Calculated properties

HSE06 predicts that Cs2AlGaH4 (space group Pm) has a mixing enthalpy with respect to Cmcm CsAlH2 and Cmcm CsGaH2 of -4.670 meV/atom.
HSE06 predicts that Cs4AlGa3H8 (space group Cm) has a mixing enthalpy with respect to Cmcm CsAlH2 and Cmcm CsGaH2 of -2.280 meV/atom.